DFT results

When the junction formed from 80 nm of Ge containing 5×10¹⁹ P atoms/cm³ over 1×10¹⁶ Al atoms/cm³ by a drive-in of 1000 s at 560 °C is calculated with VASP (LDA), the active dopant concentration at the surface is 1.80 10¹⁹ cm⁻³. We ran r2SCAN solubility by mass action in a pair-diffusion simulation on a layer of silicon 27 nm thick containing 3.6×10¹⁹ cm⁻³ arsenic on a substrate doped with aluminum to 1×10¹⁸ cm⁻³, following heat treatment at 1000 °C for 112 seconds and found that its active dopant concentration at the surface is 3.06 10¹⁹ cm⁻³. We ran r2SCAN solubility by mass action in a pair-diffusion simulation on Si (top layer: 32 nm, P 4×10²⁰ cm⁻³, substrate: In 4×10¹⁸ cm⁻³, anneal: 0.001 s at 1188 °C) and found that its active dopant concentration at the surface is 26.8 10¹⁹ cm⁻³. We ran VASP (r2SCAN) with the Fermi model on 30 nm Ga-doped Ge (2×10¹⁹ cm⁻³) on P-doped Ge (1×10¹⁷ cm⁻³), annealed at 550 °C for 4000 s and found that its active dopant concentration at the surface is 2.00 10¹⁹ cm⁻³. We ran r2SCAN solubility by mass action in a pair-diffusion simulation on 20 nm of Si with 4×10²⁰ cm⁻³ P on 1×10¹⁸ cm⁻³ B, after 0.0015 s at 1250 °C and found that its active dopant concentration at the surface is 30.5 10¹⁹ cm⁻³. When 60 nm As-doped Ge (4×10¹⁹ cm⁻³) on Al-doped Ge (1×10¹⁷ cm⁻³), annealed at 800 °C for 0.03 s is calculated with VASP (r2SCAN) with the Fermi model, the active dopant concentration at the surface is 2.93 10¹⁹ cm⁻³. When 30 nm of Ge with 5×10¹⁹ cm⁻³ As on 1×10¹⁷ cm⁻³ In, after 0.004 s at 700 °C is calculated with r2SCAN solubilities by mass action, with pair-diffusion equations, the active dopant concentration at the surface is 1.84 10¹⁹ cm⁻³. When 30 nm As-doped Si layer (1×10²¹ cm⁻³) on a substrate doped with B (1×10¹⁸ cm⁻³) after annealing at 1250 °C for 0.024 s with the interstitial concentration scaled by a factor of 0.8 is calculated with r2SCAN solubility by mass action in a pair-diffusion simulation, the active dopant concentration at the surface is 18.7 10¹⁹ cm⁻³.